Calculations on orthorhombic Hf₄InSn [Cmmm] with HSE06 yield a DOS near E_F (about ±0.2 eV) of 0.348 states/eV per atom.
With r²SCAN, we obtain for rhombohedral In₂Ga₃Al₂P₇ [R3m] (-0.75% [11̄00] uniaxial strain) an electron band mass of 0.38 m_0.
With LDA, we obtain for orthorhombic Fe₅Co₂Ni [Cmm2] a magnetic moment of 2.0 Bohr magnetons per atom.
Calculations on tetragonal Nb₅MoCu₄ [P4/mmm] with SevenNet-l3i5 (machine-learned potential) yield an elastic modulus C44 of 48.01 GPa and a ν_VRH of 0.417.
With r²SCAN, we obtain for monoclinic Y₃Zn₄Al₂ [C2/m] a DOS near E_F (about ±0.2 eV) of 0.579 states/eV per atom.
Calculations on cubic MgTi₂O₄ [Fd3̄m] (-3.6% biaxial strain parallel to (111)) with r²SCAN yield a cell volume per atom of 10 Å³ per atom.
Calculations on Nb2WMo4 [Fmm2] (+2.4% uniaxial strain along [010]) with PBEsol yield a cell volume per atom of 16 Å³ per atom.
Calculations on rhombohedral ZnInAsSe [R3m] with HSEsol yield a calculated E_gap of 0.9 eV.
Calculations on tetragonal Hf₂Co [I4/mcm] with HSE06 yield a calculated E_gap of 0.0 eV. Measurements on Hf2Co (E9_3, Fd-3m) find a band gap of 0 eV (a metal, no gap).
With r²SCAN, we obtain for hexagonal H₄CrNBr₃ [P6₃] a highest spin magnetic moment among all atomic sites of 3.801 μB.
With r²SCAN, we obtain for rhombohedral SrTiSb₂ [R3̄m] a DOS near E_F (about ±0.2 eV) of 0.310 states/eV per atom and a mean carrier speed at the Fermi energy of 4.304 10⁵ m/s.
With HSE06, we obtain for Rb2GeBr2I2 [I4/mmm] (+2% biaxial strain in the (001) plane, other dimensions held) an electron band mass of 0.24 m_0.
Calculations on cubic Ta₆WSi [Pm3̄] with HSE06 yield a bulk modulus of 217 GPa.
With r2SCAN+rVV10, we obtain for tetragonal ordered In₀.₅Al₀.₅S [I4/mcm] an E_form of -1.1 eV/atom.
Calculations on rhombohedral Cu₂Cr₃TaS₈ [R3̄m] with PBEsol+SOC (remark: not the ground state) yield a DOS near E_F (about ±0.4 eV) of 0.300 states/eV per atom, a highest spin magnetic moment among all atomic sites of 2.867 μB and a largest magnitude of the atomic orbital moment μ_L of 0.022 μB.
With MACE-MPA-0 (machine-learned potential), we obtain for monoclinic Sc₃As₂Se [C2/m] (atomic ordering with Immm symmetry) a cell volume per atom of 21 Å³ per atom.
With LAK, we obtain for cubic Rb₂TaBr₆ [Fm3̄m] a DOS near E_F (about ±0.2 eV) of 1.042 states/eV per atom.
With HSE06, we obtain for monoclinic C₄H₇I₂NTe₂ [Cc] (+3.6% [001] uniaxial strain) a calculated E_gap of 2.8 eV.
Calculations on orthorhombic Mg₄Sn₃S₇ [Imm2] (pressurized to 2 GPa) with PBEsol yield a cell volume per atom of 20 Å³ per atom.
With PET-OMat-S (machine-learned potential), we obtain for V2InGe [P4/mmm] an elastic modulus C44 of 31.89 GPa, a ν_VRH of 0.316, a polycrystalline P-wave velocity of 4.554 km s⁻¹, a transverse sound velocity v_t of the polycrystalline aggregate of 2.362 km s⁻¹ and a Debye temperature (elastic) of 310.7 K.
Calculations on tetragonal LuNiGa₅ [P4/mmm] with HSE06 yield a lowest optical phonon frequency at Γ (imaginary shown as negative) of 88.28 cm^-1.
With r²SCAN, we obtain for β-zirconium [Im3̄m] a DOS near E_F (about ±0.2 eV) of 1.774 states/eV per atom and a mean carrier speed at the Fermi energy of 4.104 10⁵ m/s.
Calculations on tetragonal U₂RuGa₈ [P4/mmm] (+1.6% [001] uniaxial strain) with mBEEF (remark: not the ground state; doubtful) yield a highest spin magnetic moment among all atomic sites of 2.083 μB.
Calculations on tetragonal Cr₂N (dichromium nitride) [P4₂/mnm] with PBEsol+DMFT yield a highest long-lived on-site d-electron moment in the paramagnetic (PM) phase of 0.621 μB, a maximum short-time (τ = 0) d-shell moment of 2.096 μB and a quasiparticle mass renormalization of 1.700.